compound & symmetry & system & functional & remark & formation enthalpy [eV] \\
\hline
Ge1 O8 Si1 Zn4 & I-4, no. 82 & neutral oxygen self-interstitial, 42-atom supercell, elemental reference states & LDA & doubtful: it includes the strain energy of another functional's geometry & 1.01 \\
HfNbN2 & Pmma & neutral Nb-on-Hf antisite, 32-atom cell, from the pure elements & PET-MAD-S 1.6 (machine-learned potential) & - & 1.05 \\
WSeTe & Pm & neutral W interstitial, 24-atom cell, from the pure elements & LDA & doubtful: it includes the strain energy of another functional's geometry & 4.40 \\
As4 Cd2 Ge1 Si1 & I-4, no. 82 & neutral silicon vacancy defect, 32-atom supercell, elemental reference states & LDA & doubtful: it includes the strain energy of another functional's geometry & 3.08 \\
Co1 Te2 & Pnnm, no. 58 & neutral carbon in an interstitial position, Te-rich case, periodic cell with 24 atoms & PBE & doubtful: it includes the strain energy of another functional's geometry & 4.22 \\
As1 Cr1 P1 & C2/m, no. 12 & neutral phosphorus-on-arsenic antisite defect, 36-atom supercell, elemental reference states & SevenNet-l3i5 (machine-learned potential) & - & -0.37 \\
α-SnO & - & neutral oxygen vacancy defect, 32-atom supercell at +0.5% equibiaxial strain parallel to (001), O-rich growth conditions & vdW-DF-cx & doubtful: it includes the strain energy of another functional's geometry & 3.93 \\
Ge1 Hf2 O8 Si1 & I-4, no. 82 & neutral oxygen vacancy defect (next to 1 Si), 24-atom supercell, elemental reference states & PBEsol & doubtful & 5.96 \\